Calculated properties

r2SCAN gives a neutral Sc-on-Sn antisite defect (7-fold site) in Sc2Ir3Sn2 [R3m] (28-atom simulation cell) a density of states within about 0.4 eV of the Fermi energy of 0.418 states/eV per atom.
HSE06 predicts that the (10-10) surface plane of SrThCl6 [R-3] (slab thickness = 9.8 Å) has a calculated minimum vertical band gap of 4.268 eV.
LDA predicts that Cs2InCrI6 [Fm-3m] (remark: not the ground state) has a highest spin magnetic moment among all atomic sites of 3.449 μB.
HSE06+D3 gives an atomically thin sheet of BiSF [P3m1] (thickness 1 layer) (remark: doubtful) an ionization potential (IP) of 7.63 eV.